First-principles data

compound & space group & system & method & remark & result \\
\hline
Ni$_{11}$O$_{13}$Zn$_2$ & #71 & (011) slab, a half-occupied layer of O termination above Zn, O, Ni, O, Ni, O, Ni, O and Ni, from the bulk band edges & r2SCAN+U & - & ionization energy 5.45 eV \\
BeO & P42/mnm & Cl on O's site & hybrid DFT (HSE06) & - & charge-state transition level (+1/−1) referenced to the VBM 7.89 eV; charge-state transition level (+1/−1) under the CBM 1.25 eV \\
ClMnS$_2$Sb & #62 & - & r2SCAN+rVV10 & - & energy above the convex hull 0.0 meV atom⁻¹; cohesion energy 3.65 eV atom⁻¹; ρ$_{calc}$ 4.22 g/cm^3; formation energy with SOC -0.904 eV atom⁻¹ \\
zincblende indium(III) phosphide & - & interstitial vanadium diffusion, +2 charge state, unpaired electrons: 3 & RPA+ on r2SCAN's orbitals & - & E$_{mig}$ for diffusion in three dimensions 0.93 eV \\
Y2Br2Cl & C2/m & - & r2SCAN+rVV10 & - & Y–Cl nearest-neighbor distance 2.73 Å; Y–Br nearest-neighbor distance 2.85 Å \\
BeSe$_2$Zn & #122 & Se vacancy, in the growth limit that most favours this defect & r2SCAN with HSE06 band edges & further charges may be stable & formation energy (E$_F$ = E$_g$/2) 2.16 eV \\
Al$_2$O$_7$Sb$_2$Sr & #155 & F atom occupying an O lattice site, 3b site (0, 0, 0.5), under growth conditions most favorable to the defect & r2SCAN with HSE06 band edges & further charges may be stable & formation energy (E$_F$ = E$_g$/2) 1.09 eV \\
iron monoaluminide & #123 & neutral Al vacancy, Al-rich limit & DFT (r2SCAN) & - & formation energy before relaxation 2.75 eV; change in total magnetic moment 0.0 Bohr magnetons \\
strontium magnesium tantalate & #164 & (01$\bar{1}$2) slab, a half-occupied layer of O termination above SrTaO, from the bulk band edges & hybrid DFT (HSE06) & - & ionization energy 6.62 eV \\
WFe2P12 & Pbcn & dilute Y solute & DFT (r2SCAN) & it replaces W & solution enthalpy at the solid solubility limit 2.62 eV; volume change 24.6 Å³ per solute atom \\
In$_{0.938}$Mn$_{0.062}$N & #186 & configurationally random alloy & DFT (r2SCAN) & - & ⟨d$_{NN}$(In–N)⟩ 2.16 Å; ⟨d$_{NN}$(Mn–N)⟩ 1.99 Å \\
Y4Ni3Pt & Pm & (101) surface, ending in Y over Y, Ni and Pt & DFT (r2SCAN) & - & E$_{vac}$ − E$_F$ 2.64 eV \\
Mg2PN3 & Cmc21 & Si on N's site, site 8b at 0.14 0.2 0.55, in the growth that favours it most & r2SCAN with HSE06 band edges & - & formation energy (E$_F$ = E$_g$/2) 7.43 eV \\
Al$_6$F$_{21}$NaRb$_2$ & #5 & F vacancy, 4c site (0.14, 0.72, 0.12) & r2SCAN with HSE06 band edges & By its imaginary polar vibration the perfect crystal would distort at 0 K, and these numbers are for the undistorted form & 0–0 transition energy for hole capture starting from charge state 0 7.28 eV; lattice reorganization energy λ (h⁺ capture, initial q = 0) 2.45 eV; average phonon energy ⟨ħω⟩ for hole trapping at a defect of charge 0 55 meV; Huang–Rhys factor (lower bound) for hole capture in the 0 charge state 44.7; classical activation energy for non-radiative capture of a hole by the defect with charge 0 2.38 eV; luminescence peak if a centre of charge 0 captures a hole radiatively 4.83 eV \\
lutetium pyrogermanate & #2 & Ge vacancy, Wyck. 2i, x/a = 0.3, y/b = 0.33, z/c = 0.73 & r2SCAN with HSE06 band edges & further charges may be stable & N$_{unpaired}$ (q = -4) 0.00 \\
BaPd$_3$Sn$_2$ & #183 & (0001) slab, a half-occupied layer of Sn termination above Ba and, on the other side, a half-occupied layer of Sn termination above 3 Pd & DFT (r2SCAN) & - & average surface formation energy 0.85 J/m2; average of the principal surface stresses (mean of both faces, tension positive) 0.9 N/m \\
In$_{0.5}$Al$_{0.5}$N & #186 & configurationally random alloy & DFT (r2SCAN) & - & average volume per atom 12.8 Å³ per atom \\
O$_{25}$Ta$_9$V & #82 & vanadium-on-Ta antisite defect, Wyckoff site 8g, x = 0.12, y = 0.68, z = 1.0, growth conditions minimizing the defect's E$_{form}$ & r2SCAN with HSE06 band edges & - & formation energy (E$_F$ = E$_g$/2) 0.87 eV \\
Ge$_2$N$_6$Sr$_5$ & #15 & vanadium atom occupying a Ge lattice site & r2SCAN with HSE06 band edges & further charges may be stable & 0–0 transition energy for hole capture starting from charge state 0 2.22 eV; lattice reorganization energy λ (h⁺ capture, initial q = 0) 0.71 eV; average phonon energy ⟨ħω⟩ for hole trapping at a defect of charge 0 68 meV; Huang–Rhys factor (lower bound) for hole capture in the 0 charge state 10.5; classical activation energy for non-radiative capture of a hole by the defect with charge 0 0.81 eV; luminescence peak if a centre of charge 0 captures a hole radiatively 1.51 eV \\
BaLa$_2$S$_5$Zn & #140 & Y atom occupying a Ba lattice site & r2SCAN with HSE06 band edges & - & charge-state transition level (+1/0) referenced to the VBM 2.32 eV; donor ionization energy (+1/0) 0.02 eV \\
SrCa5S6 & C2/m & Co on Ca's site, site 4h at 0 0.17 0.5, in the growth that favours it most & r2SCAN with HSE06 band edges & - & formation energy (E$_F$ = E$_g$/2) 1.35 eV \\
Ba$_2$In$_5$Mg$_3$ & #115 & (112) slab, 2 In termination above Ba$_2$Mg$_3$In & DFT (r2SCAN) & - & surface energy γ 0.68 J/m2 \\
FeKNa$_2$O$_3$ & #62 & (001) slab, 2 Na termination above O & r2SCAN+U & - & surface energy γ 0.97 J/m2 \\
AlF$_5$Fe & #71 & (011) slab, F termination above AlF, from the bulk band edges & hybrid DFT (HSE06) & - & ionization energy 10.14 eV \\